Computed values

compound; space group; system; method; remark; result
ZnSe (space group F-43m) doped with 3.4×10²⁰ cm⁻³ As occupying 1.56% of the Se sublattice; -; periodically doped with neutral impurities, r2SCAN cell parameters from before doping, excluding SOC; r²SCAN; "not checked against measurements; its carriers are neither clearly free nor bound; the valence band edge is ill-defined"; "computed mean height above the valence band edge of the impurity band in the forbidden gap 0.08 eV; computed low-energy edge of the impurity band in the forbidden gap, measured from the VB top 0.05 eV; computed top of the impurity band in the band gap, measured from the valence band maximum 0.15 eV; fractional occupation of the impurity band in the band gap 72 %; in-gap IB weight on As 15 %; weight of the in-gap impurity band on the neighbors of As 12 %"
Si(100)-(2×1), with one F on each dimer atom; -; one impact of a neutral 75 eV Ar atom, incident along the normal, aimed at a point 0.1 Å from the highest atom, which is F, on a line that passes 0.11 Å from F 1.5 Å above the top and 0.60 Å from Si at the top, slab at 0 K, depths below the host's highest atom, negative above it; r2SCAN molecular dynamics; one trajectory, not a mean; "slab kinetic energy at 29.7 fs 65.42 eV; slab kinetic energy at 46.6 fs 49.28 eV; slab kinetic energy at 103.6 fs 29.54 eV; slab kinetic energy at 214.6 fs 16.40 eV; slab kinetic energy at 337.6 fs 13.71 eV; slab kinetic energy at 409.6 fs 14.02 eV"
pristine Rh(111) slab; -; band of the symmetric Rh-C stretch of CH3 bonded to three Rh (one mode per cell) at the reacting site after the step InMe3 → InMe2* + Me*, lateral cell size 1.0 nm²; rev-vdW-DF2; "such values missed their lab check in r2SCAN+rVV10; the product may have lower forms"; band position (harmonic approximation) 350 cm-1
tantalum(III) nitride; P-62m, No. 189; Cr atom occupying a Ta lattice site (CrTa), most stable of the symmetry-inequivalent sites; RPBE on r2SCAN geometries; "not checked against measurements; may not be converged with the cell's size"; Cr impurity formation energy, referenced to bulk Cr and bulk Ta 1.58 eV
dimerized Ge(100)-(2×1) slab with one Ge–SH and one Ge–H bond per dimer (all Ge–SH on the same side of the row); -; band of the S-H stretch of weakly hydrogen-bonded SH bonded to Ge (one mode per cell) at the reacting site after the step S-H* + SiMe3(NMe2) → S-SiMe3* + HNMe2, lateral cell size 1.3 nm²; PBEsol; the product may have lower forms; band position (harmonic approximation) 2324 cm-1
bare monoclinic HfO2(-111); -; reaction TaCl5 → TaCl4* + Cl* (dissociative adsorption), periodic cell with a 1.31 nm² cross section; r2SCAN+rVV10; -; product-state change in the outward cell dipole, referenced to the surface before the step -0.62 e Å
HCO adsorbed on Ru(10-15) precovered with 1.8 (EtCp) per nm²; -; 1.69 nm² cell; rev-vdW-DF2; -; "net charge of the adsorbed species by Bader analysis -0.59 e; adsorbate-induced work function change 0.10 eV; maximum harmonic vibrational wavenumber of the adsorbate 2699 cm-1"
α-cristobalite SiO2(101) with 4.9 single silanols per nm²; -; "surface O atom (bonded to Si, and to Sb of the adsorbate; 0.4 Å below the adsorbate-free surface's top heavy atom) beside the adsorbed product of the step O-SbCl2* + H2O → O-SbCl(OH)* + HCl (earlier: SbCl3 binds at O-H and loses Cl as HCl), coverage 0.61 per nm²"; PBEsol ΔSCF on r2SCAN+rVV10 geometries; "its lab check passed, but had no case like this; the product may have lower forms; less sure, as electrons probably drifted into a level that the hole pulls down"; "O 1s binding energy (referenced to the vacuum level of the adsorbate-free surface, calibrated to one measured line) 537.24 eV; binding energy offset of the oxygen 1s photoemission peak from the substrate's own peak -0.71 eV"
SnF4(001) slab; -; reaction Sn* + 4 F* + CH3COOH(g) → Sn vacancy + SnF3(CH3COO)(g) + HF(g) at a top Sn atom (originally bonded to 6 F), lateral cell area of 1.65 nm²; ωB97M-V//r2SCAN+rVV10; r2SCAN+rVV10 missed its lab check on which materials etch; total reaction energy per atom removed 3.99 eV
Br adsorbed on clean Nb(110), coverage 4.3 nm⁻²; -; reaction HBr(g) → Br(surface) + 1/2 H2(g), lateral cell area of 0.92 nm²; RPBE//r2SCAN+rVV10; r2SCAN+rVV10 missed its lab check; average ΔE of reaction over the coverage range from zero to the present coverage -2.19 eV
gallium monophosphide; -; O atom occupying a P lattice site neighboring a Si atom occupying a Ga lattice site (OP–SiGa), charge -1, spin 1/2, about C1 symmetry, nucleus: Ga with 3 P at 2.42 to 2.57 Å and 1 Ga at 2.81 Å, with the most spin; DD-PBE0 on HSE06 geometries; "this charge is never the stable one; the isotropic part lacks core polarization"; "isotropic hf interaction constant a of ⁶⁹Ga 2297 MHz; axial hyperfine coupling constant b of ⁶⁹Ga (with A∥ = a + 2b) 13.4 MHz"
platinum cobaltate; R-3m, No. 166; delafossite structure, in shear on (0001) along [01-10], other stresses relaxed; r²SCAN; this method missed its lab check; "theoretical strength in shear τ_th (first local maximum of the Cauchy stress) 33.4 GPa; theoretical strength as a fraction of the shear modulus (τ_th/μ) 0.391"
α-In2Se3-like monolayer Ga2O3; -; relaxed from a polar starting structure with the fourfold-coordinated metal at the bottom and the sixfold-coordinated one on top; LDA; not checked against measurements; "lattice parameter 3.018 angstrom; separation of the two outermost atomic planes 4.43 angstrom; height of the central anion above the average metal height 0.248 angstrom; out-of-plane polarization P_2D (positive upward) -24.24 pC/m; electrostatic potential jump across the slab, top minus bottom vacuum -2.738 V"
non-crystalline Ga-Zn oxide of metal composition Ga:Zn = 1:2; -; "O atom (neighbours Ga at 1.84 Å (which has 4 O), Zn at 1.91 Å (3 O), Zn at 1.92 Å (4 O); 3.41 Å from the defect) at an O vacancy (charge +2; the missing O was bonded to 1 Ga and 3 Zn; nearest metals Zn at 2.3 Å, Zn at 2.8 Å, Zn at 3.3 Å, Zn at 3.3 Å and Zn at 3.6 Å), 1 eV line broadening, absolute energy scale set by the measured peak of ZnO"; r2SCAN with half a core hole; "such values missed their lab check; a learned potential made the glass; includes a lasting rearrangement of the glass"; "O K-edge onset energy (σ = 0.25 Mb) 532.25 eV; absorption-weighted mean photon energy ⟨E⟩ at the O K edge from 528 to 548 eV 539.03 eV; O K-edge XAS peak position (1st of 4 peaks) 534.5 eV; E_peak (O K-edge XAS, 2nd of 4 peaks) 538.1 eV; O K-edge XAS peak energy E_peak (3rd of 4) 543.4 eV; energy position of peak 4 of 4 in the O K-edge X-ray absorption near-edge structure 546.6 eV"
α-Al2O3; R-3c; Cl on O's site next to Ge on Al's site, in its lowest form at each charge; HSE06; not checked against measurements; "algebraically smallest eigenvalue of P_ij, the elastic dipole tensor, in the -2 charge state with E_F at the valence-band edge (positive if the crystal expands) 32.6 eV; intermediate principal value of the force dipole tensor (elastic dipole, positive for dilation of the crystal) in the -2 charge state, E_F at the valence band top 54.9 eV; elastic dipole tensor, max. principal value (q = -2, E_F at VBM, > 0 for expansion) 62.5 eV"
tantalum(IV) carbide; Fm-3m, No. 225; vacancy-mediated Rh diffusion, C-site substitutional–vacancy pair, vacancy also on the C site; RPBE on r2SCAN geometries; the same calculation in r2SCAN missed its lab check; Q at fixed vacancy concentration 2.69 eV
amorphous-phase GeS2; -; reaction S-S + HBr → S-Br + H-S of one molecule with one S-S bond, one selected 2.05 Å bond with a low TS, the attacked S bonded to 1 S and 1 Ge, the leaving S bonded to 1 S and 1 Ge at 101° to the bond; rev-vdW-DF2 on r2SCAN+rVV10 geometries; "not checked against measurements; a learned potential made the glass"; E(pre-reaction complex) − E(empty glass) − E(free molecule) -0.48 eV
zinc-blende AlP; F-43m; interstitial O, charge -2; HSE06 (partly with r2SCAN force constants) + T-matrix; "not checked against measurements; the defect's scattering is probably a little low; a charged defect's resonance can depend on the cell's size"; minimum resonant phonon-scattering frequency, sharp or broad, from the phase shifts δ(ω) 5.1 THz
C; Fd-3m; Se on C's site at the intrinsic stacking fault on (111), charge 0; HSE06 on r2SCAN geometries (VASP); "not checked against measurements; a lower structure may be missing"; E_seg at the site nearest the fault plane, negative for binding -0.706 eV
rhombohedral LaAlO3; R-3c; vacancy of Al, net spin 1 μB at charge 0 and 0 μB at charge -1; HSE06; "the same atoms are lower as another defect; one charge is never the lowest (negative U); such barriers missed their lab check, and real ones can be far lower"; classical e⁻ capture barrier (CCD curve crossing, q_initial = 0) 2.12 eV
amorphous In-Ga oxide (In:Ga = 1:2); -; "Ga atom (bonded to 4 O and 1 H; to 4 O without the defect; 1.84 Å from the defect) at an O vacancy holding two H (charge 0; as two H on metals; the missing O was bonded to 3 Ga; nearest metals Ga at 1.9 Å, Ga at 2.3 Å, Ga at 2.7 Å, Ga at 3.0 Å and Ga at 3.3 Å)"; LAK on r2SCAN geometries; "such values missed their lab check; a learned potential made the glass; includes a lasting rearrangement of the glass"; nuclear quadrupole coupling constant C_Q of ⁷¹Ga 21.5 MHz
silicon-doped GeO2 in the rutile (P42/mnm) structure (Si on 6.25% of Ge sites, 2.2×10²¹ Si atoms per cm³); -; periodically doped with neutral impurities, r2SCAN cell parameters from before doping, excluding SOC; LAK on r2SCAN geometries; the same calculation in HSE06 missed its lab check; computed E_g(doped) − E_g(undoped), taken between host-like band edges -0.006 eV
aqueous cleavage of the Si-O bond of Si(CH3)2-O in the ring Si(CH3)2O(SiH2O)3 (a cluster model of a low-k organosilicate) by F⁻; -; with 3 extra explicit water molecules and 1 M etchant, via an associative route; r2SCAN-D4/SMD//B3LYP-D4; this method missed its lab check; "effective activation Gibbs energy at 25 °C (maximum rise above the lowest preceding minimum, reactants included) 76.2 kJ mol⁻¹; log10 of the Eyring rate constant per bond (s⁻¹) at 25 °C and 1 M etchant -0.5"
reaction Ti(CH3CH(CH3)O)4* → Ti(CH3CH(CH3)O)3(CH3C(CH3)O)* + H* on Si-terminated C54-TiSi2(111) precovered with 4.4 I per nm²; -; simulation cell of 1.82 nm² in the surface plane; optB88-vdW//rev-vdW-DF2; "the same calculation in rev-vdW-DF2 missed its lab check on clean surfaces' barriers; it binds differently on the clean surface"; TS energy shift, covered minus clean surface, gas-referenced 1.13 eV
ligand redistribution VOCl3(g) + AlI3(g) → VOCl2I(g) + AlClI2(g); -; -; collision-limit rate theory on ωB97M-V//ωB97X-D3(BJ); "not checked against measurements; no saddle was found, and the real rate may be far lower"; "log10 of an upper bound on the high-pressure-limit rate coefficient in cm³ molecule⁻¹ s⁻¹ at 100 °C -9.7; log10 of an upper bound on the high-pressure-limit rate coefficient in cm³ molecule⁻¹ s⁻¹ at 200 °C -9.7; log10 of an upper bound on the high-pressure-limit rate coefficient in cm³ molecule⁻¹ s⁻¹ at 300 °C -9.6; log10 of an upper bound on the high-pressure-limit rate coefficient in cm³ molecule⁻¹ s⁻¹ at 400 °C -9.6"
Y-doped layered hexagonal Al0.67Sc0.33N (16.7% of cation sites, layers held flat); -; on a wurtzite-phase (0001) template at +3% epitaxial strain, single quasirandom Al24Sc16Y8N48 supercell; PBEsol; not checked against measurements; "a lattice parameter 3.515 angstrom; c lattice parameter 4.481 angstrom"
Ni3Al; Pm-3m; L12 structure, in shear on (111) along [1-10], other stresses relaxed; PBEsol; -; "ΔV/V_0 at shear strain γ = 17.5% 0.3 %; ΔV/V_0 at shear strain γ = 19.2% 0.4 %; ΔV/V_0 at shear strain γ = 21% 0.4 %"
bare, unpassivated NiSi(010) (space group No. 62, Pnma setting, b shortest); -; "Cl atom (bonded to W, and to Ni of the surface; one of 2 alike) of intact adsorbed WCl5, coverage = 0.89/nm2"; r2SCAN ΔSCF on r2SCAN+rVV10 geometries; "its lab check passed, but had no case like this; the thin slab distorts; the surface is metastable, as it has a lower form; at best metastable, as a reacted form is lower"; Cl 2p3/2 binding energy (referenced to the Fermi level, calibrated to one measured line) 198.17 eV
tetragonal P42/nmc Hf0.5Zr0.5O2 with K substituting 6.25% of the cation sites and charge-compensating vacancies on 4.69% of the O sites; -; zero stress, one Hf15Zr15K2O61 special quasirandom structure (SQS); r2SCAN+rVV10; the tetragonal cell is distorted, and is tetragonal only on average; volume/cation 33.72 Å3
a single Ta adatom on Pd(111); -; -; PBEsol; the same calculation in r2SCAN+rVV10 missed its lab check on barriers; adatom migration barrier for hopping in the most favorable direction 0.078 eV
gas-phase protolysis Pt(CH3)3Cp + CH3CH2OH → Pt(CH3CH2O)(CH3)2Cp + CH4; -; -; transition-state theory with Eckart tunneling on PW6B95-D3(BJ)//ωB97X-D3(BJ); the same calculation in ωB97M-V missed its lab check on rates; "log10 of the high-pressure-limit rate constant (cm³ molecule⁻¹ s⁻¹) at 100 °C -40.8; log10 of the high-pressure-limit rate constant (cm³ molecule⁻¹ s⁻¹) at 200 °C -35.5; log10 of the high-pressure-limit rate constant (cm³ molecule⁻¹ s⁻¹) at 300 °C -32.0; log10 of the high-pressure-limit rate constant (cm³ molecule⁻¹ s⁻¹) at 400 °C -29.4"
N on O's site near the interface of amorphous SiO2 on amorphous InGaZnO4; -; 2.5 Å into the amorphous InGaZnO4 from interface 1, at a site bonded to 1 Ga + 1 In + 1 Zn; HISS; "one site in one model; includes a wider rearrangement of the stack; not converged with the cell's size; an unsure charge correction; its depth differs with its charge; the same calculation in HSE06 missed its lab check"; +5/+2 trap level above the valence band edge of amorphous InGaZnO4 2.12 eV